Simulation summary

Calculations on a sheet of AlN with PBEsol yield a mean NN distance of 1.799 Å, an out-of-plane distance between the outermost atoms of 0.000 Å and an average distance between Al and its 3 nearest neighbours of 1.799 Å.
Calculations on the (010) surface plane of ordered Zr0.5Ti0.5Si2 (#38) (9.0 Å film) with PBEsol yield a mean NN distance of 2.499 Å, a vertical distance between the film's topmost and bottommost nuclei of 7.577 Å and a separation of the closest pair of atoms of 2.370 Å.
With PBEsol, we obtain for the (0001) surface plane of rhombohedral bismuth (3.9 Å film) a mean NN distance of 3.074 Å, a vertical distance between the film's topmost and bottommost nuclei of 1.619 Å and a separation of the closest pair of atoms of 3.074 Å.
With PBE, we obtain for the (11-20) surface plane of ordered AlAs0.5Sb0.5 (#160) (10.6 Å film) a mean NN distance of 2.522 Å, a vertical distance between the film's topmost and bottommost nuclei of 9.298 Å and a separation of the closest pair of atoms of 2.447 Å.
With PBEsol, we obtain for the (001) surface plane of cadmium antimonide (#61) (8.5 Å film) a mean NN distance of 2.787 Å, a vertical distance between the film's topmost and bottommost nuclei of 6.395 Å and a separation of the closest pair of atoms of 2.762 Å.
Calculations on the (100) surface plane of orthorhombic nickel germanide (7.9 Å film) with PBEsol yield a mean NN distance of 2.349 Å, a vertical distance between the film's topmost and bottommost nuclei of 7.154 Å and a separation of the closest pair of atoms of 2.314 Å.
Calculations on the (100) surface plane of Co2NiSi6 (#139) (3.8 Å film) with PBE yield a mean NN distance of 2.294 Å, a vertical distance between the film's topmost and bottommost nuclei of 2.097 Å and a separation of the closest pair of atoms of 2.273 Å.
With PBEsol, we obtain for the (0001) surface plane of Cu2HfP2 (#164) (6.1 Å film) a mean NN distance of 2.295 Å, a vertical distance between the film's topmost and bottommost nuclei of 3.743 Å and a separation of the closest pair of atoms of 2.196 Å.
With PBEsol, we obtain for the (110) surface plane of PtInGa (#216) (8.7 Å film) a mean NN distance of 2.588 Å, a vertical distance between the film's topmost and bottommost nuclei of 6.992 Å and a separation of the closest pair of atoms of 2.517 Å.
With PBE+D3(BJ), we obtain for a sheet of Ga2SeS (C2/m) (1 layer) a mean NN distance of 2.392 Å, an out-of-plane distance between the outermost atoms of 4.926 Å, a unit cell dimension a of 3.692 Å and a unit-cell edge length b of 6.384 Å.
Calculations on a freestanding sheet of antimony sulfide (#12) (2 layers) with PBE+D3(BJ) yield a mean NN distance of 2.504 Å, an out-of-plane distance between the outermost atoms of 15.66 Å and an average interlayer spacing of 9.021 Å.
Calculations on the (001) surface plane of protactinium dicarbide (#139) (15.2 Å film) with r2SCAN yield a mean NN distance of 1.681 Å, a vertical distance between the film's topmost and bottommost nuclei of 13.47 Å and a separation of the closest pair of atoms of 1.353 Å.
Calculations on the (10-10) surface plane of tantalum nitride (#194) (7.6 Å film) with PBE yield a mean NN distance of 2.175 Å, a vertical distance between the film's topmost and bottommost nuclei of 6.298 Å and a separation of the closest pair of atoms of 2.122 Å.
With LDA, we obtain for the (010) surface plane of tantala (#65) (12.9 Å film) a mean NN distance of 1.918 Å, a vertical distance between the film's topmost and bottommost nuclei of 10.94 Å and a separation of the closest pair of atoms of 1.870 Å.
Calculations on a freestanding sheet of NbWS4 (#12) (2 layers) with PBE+D3(BJ) yield a mean NN distance of 2.419 Å, an out-of-plane distance between the outermost atoms of 9.148 Å and an average interlayer spacing of 5.992 Å.
Calculations on a freestanding sheet of α-germanium selenide (#62) (4 layers) with rev-vdW-DF2 yield a mean NN distance of 2.570 Å, an out-of-plane distance between the outermost atoms of 19.16 Å and an average interlayer spacing of 5.519 Å.
Calculations on the (100) surface plane of t-zirconium dioxide (7.1 Å film) with LDA yield a mean NN distance of 1.984 Å, a vertical distance between the film's topmost and bottommost nuclei of 5.600 Å and a separation of the closest pair of atoms of 1.966 Å.
Calculations on the (100) surface plane of CaPd2As2 (#139) (8.6 Å film) with r2SCAN yield a mean NN distance of 2.581 Å, a vertical distance between the film's topmost and bottommost nuclei of 6.931 Å and a separation of the closest pair of atoms of 2.437 Å.
With r2SCAN, we obtain for the (100) surface of Ag2PdSn (Pmmn) (4.7 Å film) a mean NN distance of 2.713 Å, a vertical distance between the film's topmost and bottommost nuclei of 2.619 Å and a separation of the closest pair of atoms of 2.642 Å.
Calculations on the (0001) surface plane of MoAlSi (#153) (8.8 Å film) with PBEsol yield a mean NN distance of 2.544 Å, a vertical distance between the film's topmost and bottommost nuclei of 6.706 Å and a separation of the closest pair of atoms of 2.488 Å.
Calculations on the (11-20) surface plane of LaNi2Si (#166) (8.0 Å film) with PBEsol yield a mean NN distance of 2.447 Å, a vertical distance between the film's topmost and bottommost nuclei of 6.126 Å and a separation of the closest pair of atoms of 2.286 Å.
Calculations on the (100) surface plane of Ca2Au2Pb (#127) (7.9 Å film) with PBEsol yield a mean NN distance of 2.939 Å, a vertical distance between the film's topmost and bottommost nuclei of 6.249 Å and a separation of the closest pair of atoms of 2.853 Å.
Calculations on the (001) surface plane of MnP-type nickel monosilicide (5.6 Å film) with PBE yield a mean NN distance of 2.259 Å, a vertical distance between the film's topmost and bottommost nuclei of 4.239 Å and a separation of the closest pair of atoms of 2.243 Å.
Calculations on the (10-11) surface plane of GaAlO3 (#148) (12.2 Å film) with PBE yield a mean NN distance of 1.848 Å, a vertical distance between the film's topmost and bottommost nuclei of 12.00 Å and a separation of the closest pair of atoms of 1.757 Å.
With PBEsol, we obtain for the (100) surface plane of Al2GaAs3 (#119) (8.0 Å film) a mean NN distance of 2.443 Å, a vertical distance between the film's topmost and bottommost nuclei of 6.562 Å and a separation of the closest pair of atoms of 2.430 Å.
With PBE, we obtain for a freestanding sheet of Bi2Sb2TeSe5 a mean NN distance of 2.898 Å, an out-of-plane distance between the outermost atoms of 7.235 Å, a unit cell dimension a of 4.166 Å, a unit-cell edge length b of 7.217 Å, an average distance between Te and its 3 nearest neighbours of 3.138 Å and an average distance between Se and its 3 nearest neighbours of 2.898 Å.
Calculations on a (110)-cut slab of WGeSi (about 9 Å thick, with Sn for the outermost Ge) with PBE yield a mean NN distance of 2.614 Å, an out-of-plane distance between the outermost atoms of 8.795 Å and a shortest interatomic distance between a substituted site and the remainder of the film of 2.820 Å.
Calculations on the (010) surface of Al5PAs3Sb (Imm2) (6.1 Å film) with PBE (remark: doubtful: the cell's symmetry or starting geometry may have kept it from a lower structure) yield a mean NN distance of 2.464 Å, a vertical distance between the film's topmost and bottommost nuclei of 4.912 Å and a separation of the closest pair of atoms of 2.374 Å.
Calculations on the (11-20) surface plane of ordered Cd0.5Zn0.5Se (#156) (4.1 Å film) with PBEsol yield a mean NN distance of 2.419 Å, a vertical distance between the film's topmost and bottommost nuclei of 2.704 Å and a separation of the closest pair of atoms of 2.368 Å.
With PBE+D3(BJ), we obtain for a freestanding sheet of zirconium triselenide (#11) (1 layer) a mean NN distance of 2.558 Å, an out-of-plane distance between the outermost atoms of 6.202 Å, a unit cell dimension a of 3.724 Å and a unit-cell edge length b of 5.376 Å.
With PBE, we obtain for the (100) surface plane of ordered NiGe0.5Si0.5 (#31) (8.5 Å film) a mean NN distance of 2.295 Å, a vertical distance between the film's topmost and bottommost nuclei of 6.890 Å and a separation of the closest pair of atoms of 2.244 Å.
Calculations on a (001)-cut slab of Ta2NbGe6 (about 14 Å thick ({0001} on the underlying hexagonal axes), with W for the outermost Ta) with PBE yield a mean NN distance of 2.600 Å, an out-of-plane distance between the outermost atoms of 11.75 Å and a shortest interatomic distance between a substituted site and the remainder of the film of 2.499 Å.